Relaxed structures from a DFT study of these cases:
- W on Ga's site with added F near the interface of amorphous HfO2 on amorphous InGaZnO4
- W on Ga's site near the interface of amorphous HfO2 on amorphous InGaZnO4

They can include metastable forms and reference structures, such as a clean host or a free molecule. Learned potentials proposed many of the starting structures, and made any amorphous part.

A periodic cell (FGa19Hf40In20O160WZn20, charge +1, net moment 1 μB), relaxed in HSE06:
261
Lattice="11 0 0 0 11 0 0 0 26.3517" pbc="T T T"
O 7.82 0.914 0.014
O 5.913 8.303 0.095
In 1.666 9.254 0.218
O 4.296 5.611 0.3
O 5.155 10.99 0.413
O 10.313 5.484 0.674
O 3.298 8.126 0.737
In 9.402 2.086 0.825
Ga 0.935 4.343 0.77
Zn 5.222 1.952 0.99
O 0.116 7.923 1.208
Zn 6.83 7.313 1.518
O 7.557 9.674 1.494
O 7.092 5.267 1.678
In 1.88 1.026 1.823
In 4.806 9.447 1.759
In 9.638 9.579 1.808
O 0.734 10.261 1.854
Zn 7.22 0.502 2.031
Ga 8.966 5.391 2.012
O 1.755 5.569 2
O 1.023 2.962 2.12
In 3.738 6.311 2.119
O 3.67 2.047 2.199
O 8.619 7.287 2.24
O 6.657 2.346 2.289
O 9.248 3.571 2.504
O 9.241 0.804 2.58
Ga 0.579 6.853 2.638
O 3.192 10.416 2.689
O 5.196 7.671 2.862
Zn 6.119 4.08 3.006
Zn 2.892 3.541 3.135
O 5.797 10.791 3.338
O 4.378 4.739 3.369
O 10.294 5.845 3.533
Ga 1.686 9.779 3.581
Zn 4.219 0.862 3.713
Zn 8.175 2.402 3.79
In 10.991 3.834 3.768
O 1.585 7.892 3.78
O 9.93 9.274 3.877
O 1.164 0.61 4.068
In 8.758 7.54 4.319
In 10.16 0.267 4.576
O 1.809 3.937 4.724
Ga 6.809 10.425 4.782
O 6.776 3.197 4.918
O 7.045 6.039 4.905
In 5.502 7.415 4.987
O 7.152 8.697 5.005
O 10.116 2.587 5.144
O 8.181 0.638 5.213
O 3.609 6.536 5.191
O 3.7 1.788 5.344
O 2.505 9.687 5.315
Ga 2.463 7.887 5.553
In 3.261 4.634 5.919
Ga 6.868 4.641 6.043
In 2.045 0.669 6.083
Zn 5.389 2.237 6.122
O 9.52 7.017 6.155
O 5.924 0.118 6.254
O 0.068 10.661 6.483
O 4.638 8.403 6.712
Ga 10.597 3.151 6.844
O 5.169 4.3 6.826
Ga 7.734 0.902 7.034
O 1.802 7.532 7.278
Zn 0.478 8.939 7.303
Ga 4.819 10.097 7.316
O 8.175 4.699 7.375
O 10.812 4.881 7.354
O 0.997 2.016 7.513
O 6.578 2.137 7.738
W 9.31 6.262 7.732
O 9.267 2.18 7.779
O 3.199 10.898 7.776
O 2.751 4.582 7.957
O 8.514 10.635 8.077
Zn 3.648 7.513 8.204
F 9.897 8.266 8.202
In 10.44 0.53 8.345
Zn 1.238 5.688 8.718
O 7.752 7.048 8.657
Zn 2.227 2.825 8.83
Ga 4.658 4.421 8.752
O 5.785 10.213 8.885
In 7.931 3.301 9.023
O 4.776 6.241 8.972
In 7.693 9.078 9.142
O 0.656 9.936 9.097
Zn 5.669 1.243 9.33
O 4.159 2.674 9.346
O 10.28 6.117 9.401
Ga 2.436 10.34 9.368
O 3.456 8.83 9.803
O 6.309 4.379 9.953
In 6.354 6.498 10.334
O 7.278 1.808 10.371
O 1.22 3.347 10.443
O 10.205 0.652 10.518
O 2.225 0.76 10.465
O 2.111 6.125 10.525
Ga 4.939 9.694 10.75
O 6.395 8.575 10.836
O 8.979 9.366 10.822
Ga 10.817 9.794 10.849
O 8.901 3.888 10.891
Ga 9.547 5.657 10.984
O 5.12 0.474 11.117
Zn 0.677 1.681 11.206
In 3.698 1.891 11.427
Ga 2.846 7.631 11.406
O 1.249 8.733 11.445
In 8.284 0.476 11.522
Ga 1.713 4.669 11.641
Zn 6.985 3.354 11.709
O 8.113 6.506 11.675
O 4.637 6.703 11.849
O 3.522 3.911 11.95
O 10.881 5.201 12.155
O 3.963 9.179 12.379
In 9.77 3.348 12.804
Ga 4.55 5.146 12.764
In 8.611 8.573 12.831
O 10.514 9.934 12.8
O 8.122 2.095 13.004
O 0.181 1.868 13.115
Zn 5.48 8.144 13.101
O 6.205 4.412 13.19
Ga 0.786 8.556 13.233
O 3.082 1.187 13.316
O 2.04 6.957 13.28
O 7.725 10.536 13.258
O 1.491 4.165 13.579
Zn 7.603 5.835 13.741
O 10.342 7.478 13.666
O 7.121 7.663 13.844
Zn 3.449 10.356 13.983
Zn 10.564 0.24 14.13
O 9.31 4.801 14.203
Hf 0.22 5.76 14.267
Hf 1.884 2.377 14.405
O 4.235 5.619 14.566
O 1.861 9.11 14.659
Hf 7.657 1.008 14.799
O 4.705 8.467 14.991
Hf 3.057 7.303 15.064
O 5.984 2.327 15.239
O 0.931 0.623 15.502
Hf 5.419 4.219 15.475
O 9.276 0.164 15.558
O 8.854 2.571 15.717
O 1.716 5.947 15.739
O 3.433 2.914 15.789
O 7.067 5.313 15.848
O 6.255 10.921 15.844
O 3.517 10.875 15.943
O 0.789 3.047 15.954
O 10.331 5.945 16.187
Hf 8.982 4.465 16.37
O 7.66 8.366 16.483
Hf 5.866 9.052 16.536
Hf 4.778 1.267 16.583
Hf 1.406 9.961 16.632
Hf 10.381 1.595 16.87
O 10.96 8.43 16.869
O 2.555 8.021 16.986
O 5.24 4.254 17.435
Hf 0.832 6.714 17.444
Hf 2.071 3.314 17.483
O 10.351 3.665 17.716
O 5.109 7.423 17.654
Hf 9.089 8.862 17.748
O 10.616 10.683 17.77
O 7.989 4.522 18.127
Hf 6.553 6.032 18.085
O 6.063 1.467 18.172
O 3.611 2.151 18.267
O 2.412 10.253 18.283
O 9.094 1.652 18.441
O 1.156 1.804 18.371
O 1.995 5.097 18.45
O 5.148 9.868 18.386
O 7.971 10.26 18.547
O 8.07 7.278 18.805
Hf 3.579 8.497 18.9
O 10.598 6.183 19.026
Hf 5.444 3.178 19.251
Hf 9.334 3.481 19.431
O 1.658 7.719 19.444
Hf 2.617 0.779 19.639
Hf 9.651 0.181 19.682
O 5.708 5.385 19.683
Hf 6.311 10.989 19.686
O 9.999 8.909 19.787
O 7.224 2.964 20.214
Hf 1.147 5.598 20.282
O 4.765 1.256 20.405
O 0.63 0.069 20.513
Hf 9.21 6.933 20.465
O 3.03 9.863 20.541
O 0.293 3.867 20.603
O 4.202 7.56 20.578
O 8.801 4.986 20.744
O 9.757 1.923 20.824
O 4.224 3.744 20.75
O 8.004 0.055 20.895
Hf 0.855 9.039 20.892
O 2.32 1.954 21.306
O 5.95 9.726 21.389
Hf 4.531 5.697 21.516
O 0.066 6.991 21.536
O 2.387 5.837 21.847
Hf 0.422 2.127 21.855
O 8.017 7.705 21.89
Hf 7.583 3.82 22.028
O 6.35 5.352 22.222
Hf 4.141 9.153 22.23
Hf 4.173 2.275 22.288
Hf 7.881 9.685 22.386
O 2.019 8.591 22.5
O 10.044 9.556 22.459
O 4.027 0.154 22.811
O 6.191 2.506 22.907
O 4.043 4.23 23.129
O 4.924 7.362 23.102
O 8.791 2.716 23.334
O 8.535 5.229 23.298
Hf 1.416 6.872 23.344
O 0.651 0.729 23.433
O 0.437 3.298 23.533
Hf 7.145 6.702 23.619
O 8.477 0.01 23.979
O 7.126 8.743 24.063
O 3.287 2.067 24.292
Hf 10.382 10.354 24.318
O 10.894 6.014 24.427
O 6.086 0.237 24.507
Hf 7.323 1.863 24.546
Hf 9.772 4.191 24.455
O 3.819 9.213 24.544
O 2.803 6.277 24.615
O 5.801 5.744 24.842
Hf 4.103 0.168 24.852
O 0.567 8.582 24.87
Hf 1.216 1.966 25.012
Hf 3.972 4.218 25.092
Hf 4.427 7.324 25.274
O 8.294 6.635 25.421
O 5.544 2.996 25.715
O 8.257 3.461 25.708
Hf 7.212 9.928 25.769
O 10.753 0.72 25.862
Hf 10.084 7.237 25.854
O 9.285 9.257 25.896
O 10.82 3.187 26.043
O 2.243 3.645 25.996
O 2.339 0.344 26.098
Zn 6.762 4.677 26.21

A periodic cell (FGa19Hf40In20O160WZn20, charge +2), relaxed in HSE06:
261
Lattice="11 0 0 0 11 0 0 0 26.3517" pbc="T T T"
O 7.804 0.898 0.031
O 5.891 8.312 0.106
In 1.655 9.24 0.194
O 4.278 5.617 0.318
O 5.114 10.989 0.455
O 10.305 5.471 0.677
In 9.403 2.06 0.816
Ga 0.92 4.313 0.755
O 3.279 8.126 0.764
Zn 5.194 1.946 1
O 0.118 7.904 1.196
Zn 6.821 7.326 1.515
O 7.564 9.657 1.512
O 7.079 5.27 1.678
In 4.744 9.454 1.794
In 9.644 9.575 1.794
In 1.88 0.981 1.879
O 0.743 10.224 1.867
Zn 7.197 0.491 2.018
Ga 8.95 5.385 2.002
O 1.748 5.504 1.997
O 1.004 2.926 2.113
In 3.705 6.33 2.13
O 3.653 2.022 2.232
O 8.615 7.288 2.236
O 6.625 2.337 2.319
O 9.229 3.561 2.491
O 9.238 0.775 2.571
Ga 0.588 6.816 2.605
O 5.191 7.673 2.872
O 3.165 10.353 2.877
Zn 6.078 4.088 2.971
Zn 2.847 3.559 3.093
O 5.784 10.789 3.344
O 4.345 4.737 3.378
O 10.289 5.845 3.521
Ga 1.559 9.701 3.622
Zn 4.213 0.868 3.748
In 10.976 3.833 3.736
O 1.712 7.784 3.712
Zn 8.136 2.423 3.77
O 10.061 9.253 3.879
O 1.157 0.615 4.073
In 8.786 7.559 4.295
In 10.139 0.304 4.553
O 1.778 3.925 4.732
Ga 6.811 10.442 4.775
O 6.775 3.224 4.939
O 7.061 6.079 4.914
In 5.52 7.452 4.965
O 7.201 8.723 5.022
O 10.094 2.596 5.114
O 8.166 0.667 5.194
O 3.671 6.494 5.274
O 3.683 1.807 5.38
O 2.042 9.55 5.494
Ga 2.457 7.783 5.564
In 3.274 4.568 5.9
Ga 6.837 4.683 6.031
In 1.984 0.731 6.076
Zn 5.396 2.254 6.126
O 9.564 6.903 6.103
O 5.922 0.165 6.233
O 10.968 10.822 6.495
O 4.566 8.513 6.602
Ga 10.592 3.118 6.802
O 5.169 4.296 6.837
Ga 7.738 0.935 7.018
Zn 0.597 9.069 7.167
O 10.637 4.866 7.297
O 1.825 7.478 7.349
Ga 4.798 10.175 7.293
O 8.085 4.853 7.444
O 0.997 2.086 7.529
W 9.357 6.261 7.716
O 3.159 10.927 7.735
O 6.582 2.159 7.75
O 9.238 2.226 7.763
O 2.748 4.632 7.956
F 9.983 8.226 8.016
O 8.501 10.657 8.066
Zn 3.744 7.578 8.169
In 10.413 0.571 8.378
O 7.877 7.069 8.588
Zn 1.44 5.942 8.735
Zn 2.212 2.907 8.849
Ga 4.669 4.456 8.751
O 4.868 6.286 8.915
O 5.769 10.246 8.852
In 7.92 3.325 9.035
In 7.675 9.122 9.127
O 0.653 9.944 9.051
Zn 5.673 1.28 9.339
O 4.156 2.715 9.349
O 10.411 6.191 9.315
Ga 2.432 10.348 9.345
O 3.475 8.853 9.776
O 6.309 4.4 9.976
O 7.296 1.829 10.381
In 6.374 6.503 10.377
O 2.24 0.738 10.473
O 10.227 0.674 10.517
O 1.266 3.333 10.503
O 2.193 6.142 10.561
Ga 4.941 9.718 10.734
O 8.948 3.94 10.839
O 6.404 8.595 10.763
O 9.003 9.388 10.765
Ga 10.843 9.801 10.823
Ga 9.628 5.694 10.919
O 5.126 0.495 11.105
Zn 0.716 1.66 11.243
In 3.694 1.909 11.424
Ga 2.886 7.661 11.442
O 1.266 8.736 11.425
In 8.31 0.492 11.525
O 8.209 6.606 11.533
Zn 6.999 3.354 11.73
Ga 1.75 4.682 11.669
O 4.695 6.713 11.852
O 3.549 3.922 11.989
O 10.914 5.241 12.128
O 3.987 9.183 12.364
In 9.799 3.376 12.769
Ga 4.587 5.162 12.779
In 8.644 8.56 12.775
O 10.526 9.939 12.771
O 8.153 2.114 12.991
O 0.177 1.873 13.124
Zn 5.492 8.163 13.133
O 6.244 4.431 13.192
Ga 0.805 8.564 13.221
O 7.739 10.529 13.237
O 3.072 1.19 13.306
O 2.086 6.977 13.267
O 1.475 4.169 13.586
O 10.366 7.489 13.661
O 7.157 7.639 13.774
Zn 7.607 5.824 13.867
Zn 3.446 10.371 13.991
Zn 10.567 0.232 14.124
O 9.327 4.8 14.195
Hf 0.221 5.769 14.277
Hf 1.883 2.377 14.415
O 4.255 5.628 14.575
O 1.875 9.115 14.652
Hf 7.665 1.006 14.792
O 4.73 8.471 14.994
Hf 3.072 7.31 15.075
O 5.985 2.322 15.231
O 9.278 0.157 15.547
O 0.934 0.617 15.497
Hf 5.406 4.204 15.492
O 8.849 2.562 15.723
O 1.717 5.961 15.731
O 3.438 2.917 15.791
O 6.268 10.919 15.842
O 7.071 5.298 15.852
O 3.524 10.875 15.945
O 0.79 3.041 15.962
O 10.333 5.936 16.19
Hf 8.994 4.448 16.388
O 7.664 8.351 16.468
Hf 4.787 1.26 16.587
Hf 5.88 9.053 16.556
Hf 1.404 9.955 16.636
Hf 10.379 1.582 16.875
O 10.964 8.42 16.866
O 2.561 8.022 16.987
O 5.243 4.241 17.445
Hf 2.068 3.3 17.495
Hf 0.836 6.71 17.451
O 10.352 3.649 17.728
O 5.114 7.414 17.654
Hf 9.088 8.845 17.746
O 10.613 10.67 17.765
O 7.989 4.51 18.132
Hf 6.55 6.019 18.102
O 6.063 1.456 18.178
O 3.611 2.14 18.27
O 2.41 10.243 18.285
O 9.091 1.636 18.443
O 1.154 1.788 18.376
O 5.145 9.86 18.394
O 1.992 5.087 18.451
O 7.963 10.24 18.541
O 8.065 7.267 18.806
Hf 3.58 8.486 18.907
O 10.594 6.173 19.026
Hf 5.438 3.16 19.264
Hf 9.328 3.462 19.444
O 1.657 7.706 19.439
Hf 2.617 0.765 19.643
Hf 9.648 0.163 19.683
O 5.702 5.369 19.694
Hf 6.308 10.978 19.694
O 9.996 8.895 19.785
O 7.22 2.948 20.222
Hf 1.137 5.58 20.285
O 4.761 1.243 20.412
O 0.626 0.052 20.516
Hf 9.204 6.92 20.469
O 3.027 9.848 20.544
O 0.286 3.849 20.607
O 4.198 7.544 20.584
O 9.754 1.901 20.827
O 4.218 3.728 20.762
O 8.794 4.972 20.753
O 8.002 0.035 20.894
Hf 0.854 9.022 20.889
O 2.317 1.935 21.312
O 5.943 9.713 21.394
Hf 4.517 5.681 21.524
O 0.059 6.978 21.535
Hf 0.418 2.104 21.859
O 2.377 5.82 21.852
O 8.006 7.687 21.894
Hf 7.569 3.809 22.036
O 6.334 5.339 22.234
Hf 4.131 9.14 22.236
Hf 4.163 2.257 22.301
Hf 7.87 9.668 22.386
O 2.013 8.575 22.499
O 10.028 9.543 22.461
O 4.027 0.134 22.825
O 6.182 2.487 22.921
O 4.031 4.211 23.143
O 4.915 7.358 23.117
O 8.782 2.697 23.329
O 8.517 5.214 23.311
Hf 1.407 6.858 23.346
O 0.647 0.707 23.442
O 0.434 3.273 23.536
Hf 7.129 6.69 23.626
O 8.46 0.001 23.985
O 7.12 8.73 24.071
O 3.275 2.04 24.302
Hf 10.368 10.339 24.313
Hf 9.766 4.166 24.445
O 10.881 5.995 24.424
O 6.07 0.218 24.544
Hf 7.317 1.842 24.549
O 2.791 6.269 24.626
O 3.781 9.199 24.57
Hf 4.088 0.151 24.869
O 5.784 5.734 24.853
O 0.55 8.564 24.86
Hf 1.213 1.941 25.021
Hf 3.964 4.215 25.104
Hf 4.414 7.317 25.286
O 8.273 6.623 25.438
O 5.529 2.994 25.737
O 8.25 3.438 25.706
Hf 10.07 7.218 25.848
Hf 7.206 9.903 25.781
O 10.743 0.695 25.872
O 9.278 9.241 25.9
O 10.808 3.169 26.037
O 2.238 3.624 25.997
O 2.33 0.326 26.132
Zn 6.766 4.669 26.203

A periodic cell (FGa19Hf40In20O160WZn20), relaxed in HSE06:
261
Lattice="11 0 0 0 11 0 0 0 26.3517" pbc="T T T"
O 7.815 0.904 -0.003
O 5.907 8.296 0.07
In 1.655 9.244 0.212
O 4.279 5.604 0.289
O 5.144 10.978 0.4
O 10.288 5.458 0.635
O 3.293 8.12 0.712
In 9.392 2.071 0.827
Ga 0.927 4.326 0.765
Zn 5.219 1.938 0.994
O 0.108 7.908 1.185
Zn 6.811 7.303 1.507
O 7.548 9.666 1.475
O 7.075 5.258 1.664
In 1.87 1.009 1.841
In 4.794 9.44 1.753
In 9.63 9.568 1.801
O 0.732 10.237 1.846
Zn 7.226 0.488 2.041
Ga 8.948 5.381 1.985
O 1.728 5.566 1.975
O 1.021 2.95 2.112
In 3.712 6.296 2.115
O 3.667 2.027 2.196
O 8.614 7.284 2.192
O 6.661 2.332 2.284
O 9.25 0.761 2.548
O 9.233 3.56 2.482
Ga 0.563 6.849 2.626
O 3.186 10.388 2.71
O 5.191 7.658 2.836
Zn 6.105 4.068 2.996
Zn 2.898 3.493 3.193
O 4.362 4.727 3.349
O 5.794 10.768 3.326
O 10.264 5.85 3.515
Ga 1.669 9.755 3.591
Zn 4.222 0.841 3.713
In 10.977 3.834 3.742
Zn 8.172 2.409 3.811
O 1.599 7.86 3.76
O 9.947 9.237 3.871
O 1.159 0.599 4.053
In 8.748 7.517 4.29
In 10.15 0.245 4.567
O 1.769 3.936 4.746
Ga 6.805 10.422 4.78
O 6.755 3.214 4.914
O 7.047 6.053 4.864
In 5.495 7.435 4.962
O 7.17 8.697 5.005
O 10.078 2.572 5.096
O 8.167 0.65 5.186
O 3.613 6.528 5.213
O 3.688 1.803 5.318
O 2.422 9.652 5.355
Ga 2.433 7.848 5.56
In 3.238 4.628 5.943
Ga 6.819 4.674 6.013
In 2.035 0.69 6.079
Zn 5.369 2.251 6.125
O 5.918 0.138 6.242
O 9.522 6.94 6.153
O 0.047 10.695 6.49
O 4.663 8.433 6.703
Ga 10.579 3.106 6.791
O 5.156 4.312 6.849
Ga 7.725 0.918 7.02
O 10.628 4.861 7.303
O 1.799 7.515 7.33
Zn 0.514 8.986 7.29
Ga 4.814 10.132 7.313
O 8.069 4.835 7.42
O 0.981 2.053 7.516
O 6.563 2.15 7.743
W 9.336 6.229 7.741
O 9.23 2.205 7.751
O 3.186 10.915 7.776
O 2.719 4.645 7.992
F 9.887 8.219 8.12
O 8.509 10.639 8.062
Zn 3.74 7.561 8.202
In 10.423 0.55 8.361
O 7.848 7.001 8.673
Zn 2.196 2.891 8.834
Ga 4.667 4.434 8.772
Zn 1.413 5.928 8.771
O 5.774 10.232 8.892
In 7.919 3.313 9.027
O 4.824 6.256 8.985
In 7.687 9.093 9.14
O 0.648 9.923 9.1
Zn 5.66 1.262 9.338
O 10.407 6.167 9.344
O 4.136 2.694 9.356
Ga 2.434 10.339 9.368
O 3.471 8.833 9.818
O 6.306 4.382 9.998
O 7.278 1.828 10.379
In 6.373 6.491 10.387
O 2.234 0.705 10.53
O 10.201 0.653 10.535
O 1.256 3.328 10.501
O 2.178 6.147 10.592
Ga 4.954 9.715 10.748
O 6.408 8.577 10.823
O 9.001 9.343 10.812
O 8.948 3.918 10.854
Ga 9.615 5.675 10.937
Ga 10.831 9.797 10.859
O 5.15 0.487 11.148
Zn 0.69 1.656 11.224
In 3.7 1.893 11.432
Ga 2.887 7.672 11.443
In 8.263 0.47 11.518
O 1.26 8.727 11.465
O 8.184 6.526 11.644
Zn 6.973 3.341 11.724
Ga 1.746 4.671 11.669
O 4.676 6.716 11.885
O 3.544 3.912 11.995
O 10.914 5.235 12.145
O 3.982 9.186 12.393
In 9.784 3.359 12.766
Ga 4.573 5.155 12.786
In 8.638 8.572 12.823
O 10.523 9.933 12.813
O 8.129 2.108 13.004
O 0.187 1.877 13.136
Zn 5.504 8.164 13.126
O 6.232 4.426 13.218
O 3.093 1.193 13.339
O 2.053 6.963 13.318
Ga 0.797 8.56 13.252
O 7.732 10.535 13.271
O 1.495 4.173 13.597
Zn 7.646 5.83 13.729
O 10.358 7.484 13.697
O 7.151 7.649 13.828
Zn 3.453 10.365 13.991
Zn 10.563 0.251 14.131
O 9.334 4.793 14.202
Hf 0.235 5.764 14.278
Hf 1.887 2.382 14.409
O 4.247 5.623 14.59
O 1.876 9.119 14.675
Hf 7.66 1.014 14.796
O 4.721 8.469 15.005
Hf 3.071 7.301 15.087
O 5.985 2.33 15.236
O 0.933 0.624 15.513
Hf 5.441 4.225 15.477
O 9.278 0.171 15.563
O 8.849 2.574 15.732
O 3.434 2.918 15.801
O 1.727 5.943 15.762
O 7.081 5.322 15.864
O 6.259 10.931 15.85
O 0.789 3.046 15.96
O 3.526 10.873 15.96
O 10.338 5.948 16.195
Hf 8.992 4.468 16.374
O 7.661 8.38 16.478
Hf 4.778 1.278 16.584
Hf 5.869 9.066 16.55
Hf 1.409 9.964 16.635
Hf 10.382 1.596 16.872
O 10.964 8.433 16.872
O 2.559 8.024 17
O 5.252 4.252 17.438
Hf 2.07 3.318 17.487
Hf 0.835 6.718 17.454
O 10.359 3.666 17.722
O 5.115 7.427 17.659
Hf 9.091 8.87 17.744
O 10.611 10.684 17.773
O 7.999 4.525 18.133
Hf 6.556 6.031 18.084
O 6.061 1.47 18.174
O 3.61 2.156 18.274
O 2.409 10.256 18.289
O 9.095 1.655 18.445
O 1.157 1.805 18.375
O 5.146 9.87 18.399
O 1.999 5.099 18.46
O 7.966 10.263 18.547
O 8.072 7.28 18.797
Hf 3.576 8.5 18.909
O 10.597 6.179 19.027
Hf 5.442 3.182 19.255
Hf 9.337 3.483 19.433
O 1.652 7.721 19.448
Hf 2.616 0.781 19.642
Hf 9.648 0.183 19.684
O 5.708 5.385 19.683
Hf 6.308 10.995 19.69
O 9.993 8.908 19.78
O 7.224 2.962 20.212
Hf 1.146 5.599 20.288
O 4.763 1.257 20.407
O 0.627 0.071 20.51
Hf 9.208 6.931 20.46
O 3.029 9.865 20.544
O 0.29 3.868 20.604
O 4.198 7.557 20.578
O 4.219 3.745 20.75
O 8.798 4.987 20.744
O 9.754 1.924 20.827
O 8.001 0.058 20.894
Hf 0.844 9.043 20.898
O 2.317 1.956 21.306
O 5.949 9.724 21.386
Hf 4.526 5.696 21.52
O 0.059 6.99 21.534
O 2.383 5.839 21.849
Hf 0.418 2.127 21.86
O 8.013 7.697 21.882
Hf 7.584 3.814 22.029
O 6.346 5.342 22.218
Hf 4.136 9.152 22.234
Hf 4.17 2.272 22.29
O 10.05 9.552 22.436
Hf 7.876 9.678 22.377
O 2.015 8.592 22.495
O 4.024 0.153 22.804
O 6.188 2.503 22.9
O 4.037 4.226 23.127
O 4.921 7.352 23.093
O 8.79 2.708 23.333
O 8.529 5.219 23.297
Hf 1.404 6.877 23.349
O 0.65 0.722 23.421
O 0.431 3.293 23.533
Hf 7.137 6.695 23.616
O 8.475 0.004 23.958
O 7.119 8.739 24.047
O 3.283 2.06 24.284
Hf 10.376 10.344 24.309
O 10.883 6.008 24.414
O 6.081 0.231 24.495
Hf 7.321 1.855 24.541
Hf 9.768 4.186 24.464
O 3.821 9.207 24.52
O 2.792 6.274 24.605
Hf 4.098 0.161 24.85
O 5.792 5.735 24.835
O 0.559 8.567 24.852
Hf 1.212 1.947 25.012
Hf 3.962 4.209 25.091
Hf 4.42 7.316 25.272
O 8.279 6.632 25.405
O 5.532 2.985 25.71
O 8.244 3.453 25.701
O 10.75 0.693 25.844
Hf 10.068 7.231 25.843
Hf 7.203 9.919 25.761
O 9.275 9.246 25.871
O 10.81 3.158 26.039
O 2.228 3.639 25.976
O 2.335 0.336 26.089
Zn 6.745 4.662 26.204
